With r²SCAN+rVV10, we obtain for a Cl atom (in Cl2H2NV; bonded to V; one of 2 alike) of the adsorbed product of the step O-VCl3* + NH3 → O-VCl2(NH2)* + HCl (earlier: VCl4 binds at O-H and loses Cl as HCl) on α-cristobalite SiO2(101) surface with 4.9 single silanol groups per nm² (adsorbed at an areal density of 0.61/nm²) (remark: the product may have lower forms) a bond length Cl-V of 2.16 Å and a height above the adsorbate-free surface's top heavy atom of 2.5 Å.